| Crystal | Space group | System | Functional | Remark | Result |
|---|---|---|---|---|---|
| m-Hf$_{0.5}$Zr$_{0.5}$O$_2$ (010) slab in vacuum (P21/c, 6 cation layers) | - | alternating Hf and Zr planes, 1 H$_2$O adsorbed per 27 Å² cell on each surface | r2SCAN+rVV10 | not checked against measurements; sensitive to the arrangement of H | Δd_1,2/d$_{bulk}$ (cation layers counted from the higher-vacuum-level face) 0.0 %; Δd_2,3/d$_{bulk}$ (cation layers counted from the higher-vacuum-level face) 0.3 %; Δd_3,4/d$_{bulk}$ (cation layers counted from the higher-vacuum-level face) -0.1 %; Δd_4,5/d$_{bulk}$ (cation layers counted from the higher-vacuum-level face) 0.3 %; Δd_5,6/d$_{bulk}$ (cation layers counted from the higher-vacuum-level face) 0.0 % |
| HfO$_2$ (monoclinic, (001) orientation) on SiO$_2$ (amorphous) | - | O atom (bonded to 1 Si at 1.71 Å and 2 Hf at 2.08 to 2.12 Å; 2.0 Å from the defect's centre; 0.1 Å into the monoclinic HfO2 from the interface) at an O vacancy (charge -1; spin moment 1 μB; 0.2 Å into the monoclinic HfO2 from the interface) in a stack | HSE06 | one small model of the interface | ground-state IAO charge of O -0.81 e |
| c-elemental silicon | - | Cd at a substitutional site (CdSi) | HSE06 | - | highest stable defect charge state 1 e |
| reaction Ta(N(CH3)2)3(NH2)* → Ta(N(CH3)2)3* + NH2* on N-terminated ε-TaN(10-11) | - | - | optB88-vdW//rev-vdW-DF2 | this method puts whole depositions too far uphill | surface reaction energy ΔE, each adsorbate in its own cell -0.57 eV |
| wz-AlN with La on 25% of all cation sites, ordered into alternate cation layers along c | - | relaxed lattice, Al$_{36}$La$_{12}$N$_{48}$ simulation cell | r2SCAN+rVV10 | - | calculated density 4.492 g/cm³; effective polar phonon frequency perpendicular to c 469 cm-1; effective polar phonon frequency along the c axis 476 cm-1 |
| TiAl | P4/mmm | superlattice extrinsic stacking fault on (111), with a shift of 1/6[11-2] on each of two neighbouring planes | PBEsol on r2SCAN geometries | the same calculation in r2SCAN missed its lab check | planar fault energy 145 mJ/m² |
| short-circuited capacitor of tetragonal P4mm BaTiO$_3$(001) with Rh-terminated RhAl(001) electrodes | - | 17 cation planes thick, ending in TiO2, CsCl-type RhAl strained to fit the film, abrupt single-domain model, at the interface that the polarization points away from | r2SCAN+rVV10 | not checked against measurements; the electrode is strained by up to 5.7% | distance along the interface normal from the film's last cations to the 1st electrode layer 2.17 Å; buckling Δz of the first electrode plane 0.00 Å; area-normalized Bader charge of the adjacent half-electrode 0.98 e/nm²; Bader atomic charge averaged over the film's outermost O atoms -1.19 e; largest outward offset of the film's O from its terminal cation layer 0.08 Å |
| gas-phase ligand exchange WH2Cp2 + AlH3 → WH3Cp + AlH2Cp | - | - | transition-state theory with Eckart tunneling on r2SCAN-D4//ωB97X-D3(BJ) | not checked against measurements; in ωB97M-V at 300 °C it's limited by the products' separation, so only an upper bound; a ground state's spin is unsure; one step's saddle wasn't found in DFT; needs a change of spin, so may be far slower; strong spin-orbit coupling is left out | log₁₀ k$_∞$ at 100 °C (singlet PES, k$_∞$ in cm³ molec⁻¹ s⁻¹) -36.8; log₁₀ k$_∞$ at 200 °C (singlet PES, k$_∞$ in cm³ molec⁻¹ s⁻¹) -30.0; log₁₀ k$_∞$ at 300 °C (singlet PES, k$_∞$ in cm³ molec⁻¹ s⁻¹) -25.5; log₁₀ k$_∞$ at 400 °C (singlet PES, k$_∞$ in cm³ molec⁻¹ s⁻¹) -22.4 |
| surface vacancy V_Ti on Si/Ti-terminated TiSi$_2$(001) (C49 phase) | - | unreconstructed | PBEsol | the same calculation in r2SCAN missed its lab check on pure metals' adatoms; a lower path may exist; a lower form of the defect may exist; this ideal face wouldn't be stable in equilibrium | barrier height for migration along the [100] direction 2.52 eV |
| bare W(110) | - | reaction MoCl5 → MoCl4* + Cl* at a full inhibitor layer of benzotriazole (bound by benzotriazole → C6H5N3*; 2.0 per nm²), less one molecule per cell,, 1.48 nm² cell | r2SCAN+rVV10 | not checked against measurements | saddle-point energy relative to the isolated reactants -6.47 eV; activation barrier from the adsorbed state 0.30 eV; ΔE$_{TS}$, inhibited minus uninhibited surface, each at its best site 0.29 eV; adsorbed-product state energy with respect to the isolated reactants -6.62 eV |
| ScAl$_2$ | Fd$\bar{3}$m, No. 227 | randomly distributed Sc vacancies, Sc-site fraction 18%, overall site fraction 5.9/100 | r2SCAN on PBEsol geometries | - | estimated relative weight of Sc states in the Fermi-level PDOS 81 %; estimated relative weight of Al states in the Fermi-level PDOS 19 % |
| alpha-Al2O3 | R-3c | C on Al's site next to interstitial H, charge +1, spin 1/2, about C1 symmetry, nucleus: O with 1 C at 1.38 Å and 3 Al at 1.97 to 2.17 Å, 1.38 Å from the atom with the most spin | r2SCAN on HSE06 geometries | this charge is never the stable one | ¹⁷O quadrupole coupling constant -9.09 MHz; spin density integrated over the atom's Voronoi cell 0.067 electrons |
| Zr-doped wurtzite Al$_{0.75}$Sc$_{0.25}$N with Zr on 6.25% of cation sites and charge-compensating vacancies on 2.08% of cation sites | - | (0001) epitaxial film, 0% biaxial strain, alloy modeled by one Al$_{32}$Sc$_{12}$Zr$_3$N$_{48}$ SQS | LDA | not checked against measurements | a-axis length 3.260 Å; lattice constant c 4.857 Å |
| fluorinated monoclinic ZrO$_2$($\bar{1}$11) surface at a F coverage of 18.0 nm⁻² | - | reaction Zr* + F* + Hhfac(g) → Zr(hfac)* + HF(g) at a top Zr atom (originally bonded to already come out onto the surface, 6.4 Å from its site, and has 6 F), rebuilt surface, 1.33 nm² simulation cell | rev-vdW-DF2//r2SCAN+rVV10 | not checked against measurements; the surface has many rebuilt forms, and lower ones may exist; the surface is metastable, as it has a lower form | ligand-uptake reaction energy -0.22 eV |
| Si$_{44}$N$_{62}$H$_{26}$ supercell representing amorphous SiN:H with 20 at% H | - | reaction Si-N + CH3OH → Si-OCH3 + H-N of one molecule with one Si-N bond, attack at the Si of one SiN4 unit, on a typical 1.76 Å bond whose leaving N is linked to 1 H and 2 Si at 103° and 121° to it | r2SCAN on r2SCAN+rVV10 geometries | barely checked against measurements; the glass is a bond-switching model; other bonds change too; probably about 0.2 eV too low, to judge by coupled cluster on molecules; includes the molecule's move from another atom, where it may react more easily; the attacked bond doesn't fully break | transition-state energy above the molecule's lowest state beside the bond 1.77 eV |
| bare Ir(111) slab | - | Cl atom (bonded to 3 Ir of the surface) of reacted ClF3 (split into Cl (on Ir) and 3 × F (on Ir)), θ = 0.98 nm⁻² | PBEsol ΔSCF on r2SCAN+rVV10 geometries | not checked against measurements; other products may be lower | Cl 2p3/2 binding energy shift relative to Cl bonded to 3 F in gas-phase ClF$_3$, with the work function of the adsorbate-free surface added -8.03 eV |